Simulation summary

trigonal BaSn₂Te₃ (P-3m1, trigonal) by revTPSS => electron band mass 0.18 m_e
rhombohedral RbCrF₆ (R-3, rhombohedral), -2.4% (0001) biaxial strain by MACE-MPA-0 (machine-learned potential) (remark: without LO-TO splitting) => maximum zone-center phonon frequency (no LO-TO splitting) 572 cm^-1